Relaxed structures from a DFT study of the reaction O-H* + O-Al(OMe)2* → (O)2Al(OMe)* + MeOH (later ligand exchange; following O-H* + Al(OMe)3 → O-Al(OMe)2* + MeOH; the grafted Al is bonded to one O and one OH of the surface) on amorphous SiO2 with 4.1 OH per nm²

They can include metastable forms, forms that only their symmetry keeps from distorting, and reference structures, such as a clean host or a free molecule. Many lattices were held, and may come from another functional. Learned potentials proposed many of the starting structures, and made any amorphous part.

A slab (1 Al, 1 C, 13 H, 61 O and 29 Si atoms), relaxed in r2SCAN+rVV10 with the first 34 atoms held:
105
Lattice="12.0481 0 0 -0.1842 12.0409 0 0 0 27.5" pbc="T T F"
H 6.495 8.504 6
H 1.397 2.37 6.221
H 5.891 4.253 6.189
H 11.44 11.547 6.235
O 0.269 11.591 6.618
O 0.771 2.226 6.933
O 8.161 3.645 7.092
H 10.633 4.226 7.212
Si 6.606 3.958 7.436
Si 6.571 8.685 7.449
Si 0.771 0.764 7.654
O 7.192 10.182 7.743
H 2.94 4.14 7.884
Si 9.444 3.98 8.027
O 5.941 2.668 8.148
O 7.549 7.546 8.092
O 5.076 8.57 8.086
O 2.237 0.405 8.21
O 6.488 5.182 8.481
O 9.145 0.083 8.704
O 11.695 0.874 8.784
O 9.067 5.368 8.81
O 3.884 10.753 8.875
O 9.703 2.679 8.951
Si 7.654 6.183 8.968
Si 7.948 10.878 9
Si 3.326 0.06 9.347
Si 10.2 1.178 9.301
Si 4.285 9.267 9.312
O 8.806 9.659 9.647
O 2.968 8.441 9.835
O 6.863 11.426 10.101
O 5.329 9.28 10.562
O 2.308 11.819 10.685
Si 3.02 4.307 9.312
O 3.064 5.905 9.402
Si 5.339 2.517 9.646
O 4.464 1.163 9.65
O 4.376 3.752 9.988
O 1.805 3.608 10.116
O 7.346 6.423 10.538
Si 2.855 7.006 10.533
O 6.505 2.615 10.761
O 10.322 1.119 10.898
O 1.38 6.744 11.156
Si 9.133 9.521 11.269
O 11.711 3.329 11.439
Si 1.281 3.33 11.626
O 4.121 7.012 11.562
O 8.976 3.242 11.653
O 9.001 7.988 11.748
O 10.518 10.178 11.743
Si 7.035 11.515 11.709
Si 10.406 2.46 11.81
Si 7.58 2.458 11.943
Si 4.974 8.368 11.909
O 7.922 0.882 12.048
Si 7.699 7.046 11.981
Si 1.981 0.287 12.133
O 8.022 10.325 12.125
O 1.922 1.93 12.183
O 0.3 11.828 12.399
O 6.396 7.88 12.529
O 1.685 4.593 12.595
Si 1.133 6.138 12.644
O 5.763 11.395 12.703
O 4.006 9.23 12.869
Si 11.329 10.76 13.029
O 8.071 5.921 13.091
O 11.674 6.137 13.236
O 2.724 11.587 13.246
O 10.601 2.021 13.317
O 7.038 2.849 13.428
O 1.872 7.275 13.557
O 0.023 9.442 13.615
Si 3.325 10.24 13.944
O 10.48 11.591 14.185
Si 1.066 8.45 14.381
Si 5.843 11.351 14.358
Si 10.233 1.106 14.584
Si 8.496 5.847 14.658
H 7.973 10.73 14.708
O 8.605 1.094 14.782
Si 7.215 1.907 14.752
O 6.02 0.849 14.859
Si 11.348 6.311 14.853
O 9.785 6.772 14.916
O 2.242 9.452 14.861
O 7.07 10.463 14.909
O 4.501 10.696 14.94
O 8.972 4.329 15.202
H 6.665 6.919 15.385
O 0.182 7.574 15.427
O 11.599 4.921 15.589
O 7.229 6.172 15.605
H 8.191 3.898 15.684
O 10.839 1.945 15.801
O 7.141 2.875 16.075
Al 10.572 3.643 16.171
H 6.29 3.136 16.437
O 10.06 3.775 17.782
H 8.821 5.403 18.173
H 10.558 5.714 18.374
C 9.773 4.953 18.493
H 9.69 4.726 19.561

A slab (1 Al, 1 C, 13 H, 61 O and 29 Si atoms), relaxed in r2SCAN+rVV10 with the first 34 atoms held:
105
Lattice="12.0481 0 0 -0.1842 12.0409 0 0 0 27.5" pbc="T T F"
H 6.495 8.504 6
H 1.397 2.37 6.221
H 5.891 4.253 6.189
H 11.44 11.547 6.236
O 0.269 11.59 6.618
O 0.771 2.226 6.933
O 8.161 3.645 7.092
H 10.634 4.226 7.212
Si 6.606 3.958 7.436
Si 6.571 8.685 7.449
Si 0.771 0.764 7.654
O 7.192 10.182 7.744
H 2.94 4.14 7.884
Si 9.444 3.98 8.027
O 5.941 2.668 8.148
O 7.549 7.546 8.092
O 5.076 8.57 8.086
O 2.237 0.405 8.21
O 6.488 5.182 8.481
O 9.145 0.083 8.704
O 11.695 0.874 8.784
O 9.067 5.368 8.81
O 3.884 10.753 8.875
O 9.703 2.679 8.951
Si 7.654 6.183 8.968
Si 7.948 10.878 9
Si 3.326 0.06 9.346
Si 10.2 1.178 9.301
Si 4.285 9.267 9.312
O 8.806 9.659 9.647
O 2.968 8.441 9.835
O 6.863 11.426 10.101
O 5.329 9.28 10.562
O 2.308 11.819 10.685
Si 3.026 4.299 9.318
O 3.036 5.895 9.437
O 4.464 1.164 9.653
Si 5.352 2.513 9.656
O 4.388 3.752 9.991
O 1.816 3.576 10.117
O 7.31 6.455 10.517
Si 2.858 7.014 10.556
O 6.516 2.592 10.782
O 10.34 1.122 10.898
O 1.399 6.766 11.222
Si 9.125 9.491 11.254
O 11.717 3.345 11.46
Si 1.291 3.319 11.628
O 4.132 7.022 11.572
O 8.987 3.213 11.703
O 8.999 7.966 11.744
O 10.539 10.119 11.68
Si 7.047 11.514 11.715
Si 10.423 2.457 11.816
Si 4.985 8.377 11.919
Si 7.578 2.441 11.986
Si 7.686 7.032 11.974
Si 1.978 0.274 12.13
O 7.96 0.867 12.065
O 8.031 10.31 12.117
O 1.902 1.912 12.199
O 0.297 11.793 12.366
O 6.415 7.913 12.533
O 1.717 4.568 12.599
Si 1.165 6.11 12.693
O 5.772 11.42 12.711
O 4.018 9.239 12.885
Si 11.374 10.663 12.949
O 8.047 5.862 13.001
O 10.717 1.939 13.307
O 11.709 6.086 13.287
O 2.701 11.577 13.254
O 7.023 2.817 13.462
O 0.099 9.37 13.521
O 1.915 7.206 13.645
Si 3.336 10.248 13.958
O 10.496 11.455 14.126
Si 10.216 0.935 14.431
Si 1.096 8.415 14.395
H 7.369 9.741 14.437
Si 5.868 11.398 14.371
Si 8.586 5.534 14.505
O 9.303 4.082 14.588
O 8.684 1.119 14.826
Si 7.285 1.979 14.849
O 6.129 0.858 14.937
Si 11.317 6.311 14.884
O 9.728 6.652 14.898
O 2.252 9.447 14.875
O 7.161 10.572 14.875
O 4.499 10.763 14.937
O 0.126 7.611 15.427
O 7.369 5.683 15.561
O 10.996 1.794 15.704
O 11.641 4.966 15.72
Al 10.477 3.688 15.805
H 6.969 4.841 15.825
O 7.19 2.909 16.165
H 10.801 1.508 16.612
H 8.029 3.03 16.667
O 9.712 3.353 17.326
H 8.699 4.96 18.183
C 9.544 4.293 18.385
H 10.443 4.905 18.514
H 9.352 3.754 19.316

A slab (1 Al, 1 C, 13 H, 61 O and 29 Si atoms), relaxed in r2SCAN+rVV10 with the first 34 atoms held:
105
Lattice="12.0481 0 0 -0.1842 12.0409 0 0 0 27.5" pbc="T T F"
H 6.495 8.504 6
H 1.397 2.37 6.221
H 5.891 4.253 6.189
H 11.44 11.547 6.235
O 0.269 11.591 6.618
O 0.771 2.226 6.933
O 8.161 3.645 7.092
H 10.633 4.226 7.212
Si 6.606 3.958 7.436
Si 6.571 8.685 7.449
Si 0.771 0.764 7.654
O 7.192 10.182 7.743
H 2.94 4.14 7.884
Si 9.444 3.98 8.027
O 5.941 2.668 8.148
O 7.549 7.546 8.092
O 5.076 8.57 8.086
O 2.237 0.405 8.21
O 6.488 5.182 8.481
O 9.145 0.083 8.704
O 11.695 0.874 8.784
O 9.067 5.368 8.81
O 3.884 10.753 8.875
O 9.703 2.679 8.951
Si 7.654 6.183 8.968
Si 7.948 10.878 9
Si 3.326 0.06 9.347
Si 10.2 1.178 9.301
Si 4.285 9.267 9.312
O 8.806 9.659 9.647
O 2.968 8.441 9.835
O 6.863 11.426 10.101
O 5.329 9.28 10.562
O 2.308 11.819 10.685
Si 3.018 4.298 9.328
O 3.048 5.894 9.452
O 4.476 1.159 9.663
Si 5.357 2.516 9.655
O 4.381 3.741 9.995
O 1.81 3.592 10.149
O 7.328 6.391 10.548
Si 2.86 7.018 10.567
O 6.553 2.644 10.754
O 10.37 1.091 10.9
O 1.409 6.773 11.239
Si 9.179 9.465 11.225
O 10.666 9.976 11.525
O 11.741 3.27 11.55
O 4.126 7.045 11.593
Si 1.309 3.309 11.667
O 8.99 7.947 11.706
Si 7.113 11.508 11.708
O 9.075 3.197 11.763
Si 7.641 2.442 11.923
Si 10.474 2.353 11.913
Si 4.965 8.409 11.919
O 8.013 0.878 11.955
Si 7.652 7.067 11.981
Si 1.995 0.274 12.136
O 8.155 10.356 12.115
O 1.95 1.908 12.217
O 0.318 11.77 12.331
O 6.413 8.005 12.479
O 1.69 4.571 12.636
Si 1.158 6.118 12.707
Si 11.461 10.535 12.813
O 5.887 11.464 12.775
O 4.028 9.291 12.89
O 7.904 6.076 13.233
O 11.673 6.195 13.224
O 2.716 11.599 13.276
O 10.719 1.823 13.416
O 7.116 2.74 13.431
O 0.277 9.288 13.355
O 1.976 7.136 13.687
O 10.466 11.19 13.932
Si 3.352 10.277 13.983
Si 1.175 8.388 14.377
Si 5.912 11.405 14.43
Si 10.354 0.653 14.48
O 8.742 0.806 14.67
Si 7.505 1.835 14.73
Si 11.118 6.553 14.739
O 9.684 7.308 14.673
H 7.982 10.606 14.711
Si 8.203 6.615 14.774
O 2.297 9.438 14.897
O 7.071 10.381 14.937
O 6.251 0.869 15.044
O 4.52 10.813 14.958
H 7.045 8.56 15.101
O 7.091 7.618 15.335
O 0.135 7.641 15.384
O 10.956 5.168 15.537
H 7.411 3.791 15.793
O 8.261 5.358 15.787
O 11.106 0.875 15.877
O 7.936 2.959 15.86
Al 9.588 4.293 16.144
H 10.776 1.617 16.429
O 10.195 3.158 17.277
H 0.024 4.048 17.571
C 11.368 3.373 18.066
H 11.863 2.413 18.236
H 11.092 3.794 19.037
